Compound & Space group & System & Theory & Remark & Result \\
\hline
Ga₄Fe₅Mn & #123 & +2.25% shear strain between [100] and [001] & DFT-PBEsol & doubtful & maximum first-shell bond length around iron 2.932 angstrom \\
Ba₄AsTe₃ & #221 & - & DFT-PBEsol & - & wavenumber of the lowest-lying optical phonon at the Brillouin zone centre (negative if imaginary) 34.22 1/cm \\
SrAg3 & Pmmn & - & DFT-PBEsol & - & formation energy -0.17 eV/atom \\
Ru5RhPt2 & P3m1 & - & TM & - & density of electronic states g(E) within roughly 0.2 eV on either side of the Fermi level 1.019 states/eV per atom \\